- bare wurtzite ZnO(10-10), ordered monolayer of the phosphonic acid C12H24F3O3P (R-PO(OH)2 → RPO3H* + H*, R = 12,12,12-trifluorododecyl, H* on a surface anion), 3.98 molecules per nm², 2 per cell: rev-vdW-DF2 (remark: not checked against measurements; protons moved, so the layer isn't quite the equation's product) energy change per molecule on reaction of the gas with the uncoated surface (negative if energy is released) -3.81 eV, ΔE_rxn per unit area (vs uncoated surface + gas, negative if exothermic) -15.1 eV/nm²
- bare GaN(10-10), ordered monolayer of the alcohol C8H18O (R-OH → RO* + H*, R = octyl, H* on a surface anion), 3.04 molecules per nm², 1 per cell: optB88-vdW on rev-vdW-DF2 geometries (remark: not checked against measurements) energy change per molecule on reaction of the gas with the uncoated surface (negative if energy is released) -3.35 eV
- pristine (0001) facet of Ru, ordered monolayer of the phosphonic acid C6H2F5O3P (R-PO(OH)2 → RPO3H* + ½ H2, R = pentafluorophenyl), 3.17 molecules per nm², 2 per cell: optB88-vdW on rev-vdW-DF2 geometries (remark: not checked against measurements) energy change per molecule on reaction of the gas with the uncoated surface (negative if energy is released) -2.73 eV
- unpassivated (0001) face of hexagonal La2O3, ordered monolayer of C6H6O (R-OH → RO* + H*, R = phenyl, H* on a surface anion), 2.99 molecules per nm², 2 per cell: r2SCAN+rVV10 on rev-vdW-DF2 geometries (remark: not checked against measurements; includes a rearrangement of the surface) energy change per molecule on reaction of the gas with the uncoated surface (negative if energy is released) -1.89 eV